| compound | space group | case | functional | remark | result |
|---|---|---|---|---|---|
| V5Au7 | C2/m | - | r2SCAN meta-GGA | doubtful | density of states within about 0.4 eV of the Fermi level 0.723 states/eV per atom; spin polarisation near the Fermi level 8.34 %; largest spin moment on one atom 2.020 μB |
| Al5Zn | Pmma | - | GGA-PBEsol | - | density of states within about 0.4 eV of the Fermi level 0.380 states/eV per atom |
| Fe9CoPt2 | C2/m | +4.5% biaxial strain in the (001) plane | GGA-PBEsol | - | density of states within about 0.4 eV of the Fermi level 0.835 states/eV per atom; spin polarisation near the Fermi level -54.68 %; largest spin moment on one atom 2.797 μB; energy relative to the unstrained cell 47.15 meV/atom; mean in-plane stress, positive in tension 12.64 GPa |
| Pb3GeSn2 | P3m1 | - | AM05 | - | density of states within about 0.4 eV of the Fermi level 0.281 states/eV per atom |